Simulation summary

Formula & Symmetry & Case & Functional & Remark & Result \\
\hline
TiN(001)/amorphous HfO$_{2}$/TiN(001) with an excess of 5.2 O atoms nm⁻² & - & Hf atom (bonded to 8 O at 2.07 to 2.42 Å; 3.3 Å into the amorphous HfO2 from the electrode's outer plane) in a stack & r2SCAN ΔSCF & atoms' shifts narrowly missed their lab check; one small model of the interface; the stack has a lower, rebuilt form; the shift's zero is unsure by a few tenths of an eV; the frozen core made Hf's shifts 21% too large in test molecules & Hf 4f core-level shift with respect to the mean binding energy in a-HfO$_{2}$ 3–5.5 Å from the metal 0.61 eV \\
ordered Hf$_{0.5}$Zr$_{0.5}$O$_{2}$ & Pc, #7 & hydrogen interstitial defect, polar orthorhombic phase, Hf and Zr in alternate (001) planes, charge -1, atom: Hf with 1 H at 2.02 Å and 7 O at 2.07 to 2.40 Å, 2.0 Å from the defect & HSE06 ΔSCF on r2SCAN geometries & such values missed their lab check, which had only other elements; the frozen core may make Hf's shifts 10 to 20% too large & Hf 4f core-level binding energy shift from the defect-free crystal -0.28 eV \\
baddeleyite-type hafnium oxide & - & nitrogen–carbon defect pair (N$_{O}$–C$_{O}$), charge +3, on the O site with 3 Hf at 2.04 to 2.14 Å, atom: Hf with 5 O at 2.00 to 2.11 Å, 1 N at 2.33 Å and 1 C at 2.47 Å, 2.3 Å from the defect & r2SCAN ΔSCF & such values missed their lab check, which had only other elements; the frozen core may make Hf's shifts 10 to 20% too large & Hf 4f core-level binding energy shift from the defect-free crystal 0.96 eV; initial-state contribution to the Hf 4f core-level shift relative to the perfect crystal 0.99 eV; final-state term of the Hf 4f CLS (referenced to the defect-free bulk) -0.03 eV \\
amorphous SiO$_{2}$ capped with amorphous HfO$_{2}$ & - & Hf atom (bonded to 6 O at 1.92 to 2.58 Å; 2.2 Å from the defect's centre; 4.7 Å into the amorphous HfO2 from the interface) at an O vacancy (charge +2; 5.5 Å into the amorphous HfO2 from the interface) in a stack & PBEsol ΔSCF on HSE06 geometries & atoms' shifts narrowly missed their lab check; one small model of the interface; the frozen core made Hf's shifts 21% too large in test molecules & defect-induced shift in the Hf 4f binding energy of the same atom 0.56 eV; initial-state Hf 4f binding energy shift relative to the same atom in the defect-free structure 0.58 eV; screening part of the defect-induced Hf 4f core-level shift (same atom, with vs. without the defect) -0.02 eV \\
amorphous Al$_{2}$O$_{3}$ capped with amorphous HfO$_{2}$ & - & Hf atom (bonded to 6 O at 2.08 to 2.76 Å and 1 Al at 3.09 Å; 2.1 Å from the defect's centre; 0.4 Å into the amorphous HfO2 from the interface) at an O vacancy (charge -2; 0.5 Å into the amorphous Al2O3 from the interface) in a stack & PBEsol ΔSCF on HSE06 geometries & atoms' shifts narrowly missed their lab check; one small model of the interface; the frozen core made Hf's shifts 21% too large in test molecules & defect-induced shift in the Hf 4f binding energy of the same atom -1.64 eV; initial-state Hf 4f binding energy shift relative to the same atom in the defect-free structure -0.96 eV; screening part of the defect-induced Hf 4f core-level shift (same atom, with vs. without the defect) -0.68 eV \\
o-Hf$_{0.5}$Zr$_{0.5}$O$_{2}$(100)/a-SiO$_{2}$ heterostructure & - & Hf atom (bonded to 6 O at 2.10 to 2.18 Å; 2.2 Å from the defect's centre; 4.1 Å into the orthorhombic Hf0.5Zr0.5O2 from the interface) at an O vacancy (charge +1; spin moment 1 μB; 3.0 Å into the orthorhombic Hf0.5Zr0.5O2 from the interface) in a stack & PBEsol ΔSCF on HSE06 geometries & atoms' shifts narrowly missed their lab check; one small model of the interface; the alloy is an ordered stand-in; the mean of any spin-split line; the frozen core made Hf's shifts 21% too large in test molecules & core-level Hf 4f binding-energy shift (relative to the mean line inside the orthorhombic Hf0.5Zr0.5O2 without the defect) -0.22 eV \\
amorphous InGaZnO$_{4}$ capped with amorphous HfO$_{2}$ & - & Hf atom (bonded to 7 O at 1.99 to 2.50 Å; 5.3 Å into the amorphous HfO2 from the interface) in a stack & PBEsol ΔSCF on HSE06 geometries & atoms' shifts narrowly missed their lab check; one small model of the interface; the frozen core made Hf's shifts 21% too large in test molecules & Hf 4f CLS vs. mean BE inside a-HfO$_{2}$ -0.21 eV; initial-state component of the hafnium 4f chemical shift from the mean peak position inside the amorphous HfO$_{2}$ -0.21 eV; screening contribution to the Hf 4f binding energy shift relative to the average in the amorphous HfO$_{2}$ interior 0.00 eV \\